First-principles data

At the r2SCAN meta-GGA level, TlK3O2 (space group Imm2, orthorhombic) (temperature: 300) shows a Γ_4ph/Γ_total of heat-carrying phonons at 300 K (r2SCAN, BTE) of 20 % and a κ-weighted median phonon MFP (r2SCAN, BTE, 300 K) of 5.5 nm.
At the r2SCAN meta-GGA level, La6MoO12 (space group R-3) (temperature: 300) shows a Γ_4ph/Γ_total of heat-carrying phonons at 300 K (r2SCAN, BTE) of 6 % and a κ-weighted median phonon MFP (r2SCAN, BTE, 300 K) of 39.1 nm.
At the r2SCAN meta-GGA level, Au2ZnO4 (space group C2/c, monoclinic) (temperature: 300) shows a Γ_4ph/Γ_total of heat-carrying phonons at 300 K (r2SCAN, BTE) of 24 % and a κ-weighted median phonon MFP (r2SCAN, BTE, 300 K) of 9.5 nm.
At the r²SCAN+rVV10 level, Ta3SeI4Br3 (space group P3m1, trigonal) shows a Γ_4ph/Γ_total of heat-carrying phonons at 300 K (r2SCAN, BTE) of 4 % and a largest principal value of the lattice thermal conductivity tensor at 300 K from r²SCAN with van der Waals interactions of 4.3 W/m·K.
According to r2SCAN meta-GGA, platinum diselenide (space group Fd-3m, cubic) (temperature: 300) has a Γ_4ph/Γ_total of heat-carrying phonons at 300 K (r2SCAN, BTE) of 5 %, a κ-weighted median phonon MFP (r2SCAN, BTE, 300 K) of 376.6 nm and a κL(isotopically pure)/κL(natural) − 1 (r2SCAN, 300 K) of 3.0 %.
At the r²SCAN+rVV10 level, RaB2S4 (space group I4, tetragonal) (temperature: 300) shows a Γ_4ph/Γ_total of heat-carrying phonons at 300 K (r2SCAN, BTE) of 9 % and a κ-weighted median phonon MFP (r2SCAN, BTE, 300 K) of 14.3 nm.
At the r2SCAN meta-GGA level, chalcopyrite copper gallium sulfide (temperature: 300) shows a Γ_4ph/Γ_total of heat-carrying phonons at 300 K (r2SCAN, BTE) of 13 % and a κ-weighted median phonon MFP (r2SCAN, BTE, 300 K) of 218.9 nm.
According to r2SCAN meta-GGA, double perovskite UMgSr2O6 has a Γ_4ph/Γ_total of heat-carrying phonons at 300 K (r2SCAN, BTE) of 7 %.
According to r2SCAN meta-GGA, PaLa2KO6 (space group P-3m1, trigonal) (temperature: 300) has a Γ_4ph/Γ_total of heat-carrying phonons at 300 K (r2SCAN, BTE) of 8 % and a κ-weighted median phonon MFP (r2SCAN, BTE, 300 K) of 15.7 nm.
At the r²SCAN+rVV10 level, RbYTe2 (space group P63/mmc) shows a Γ_4ph/Γ_total of heat-carrying phonons at 300 K (r2SCAN, BTE) of 10 % and a lattice contribution to the thermal conductivity at 300 K, maximized over direction (Boltzmann equation, r2SCAN functional) of 3.09 W/m·K.
At the r2SCAN meta-GGA level, scheelite-type potassium perrhenate (temperature: 300) shows a Γ_4ph/Γ_total of heat-carrying phonons at 300 K (r2SCAN, BTE) of 20 % and a κ-weighted median phonon MFP (r2SCAN, BTE, 300 K) of 11.2 nm.
According to r2SCAN meta-GGA, CoZrAs (space group F-43m, cubic) (temperature: 300) has a Γ_4ph/Γ_total of heat-carrying phonons at 300 K (r2SCAN, BTE) of 8 % and a κ-weighted median phonon MFP (r2SCAN, BTE, 300 K) of 39.8 nm.
According to r2SCAN meta-GGA, CaBa8Te3O18 (space group P21/c, monoclinic) (temperature: 300) has a Γ_4ph/Γ_total of heat-carrying phonons at 300 K (r2SCAN, BTE) of 20 % and a κ-weighted median phonon MFP (r2SCAN, BTE, 300 K) of 2.9 nm.
At the r2SCAN meta-GGA level, Zn3Ca3Te2O12 garnet (temperature: 300) shows a Γ_4ph/Γ_total of heat-carrying phonons at 300 K (r2SCAN, BTE) of 4 %.
According to r2SCAN meta-GGA, Ti3Fe4Ru2Si3 (space group I4/mmm) (temperature: 300) has a Γ_4ph/Γ_total of heat-carrying phonons at 300 K (r2SCAN, BTE) of 5 % and a κ-weighted median phonon MFP (r2SCAN, BTE, 300 K) of 37.4 nm.
According to r2SCAN meta-GGA, scandium tantalate (space group I-4m2, tetragonal) (temperature: 300) has a Γ_4ph/Γ_total of heat-carrying phonons at 300 K (r2SCAN, BTE) of 10 % and a κ-weighted median phonon MFP (r2SCAN, BTE, 300 K) of 32.0 nm.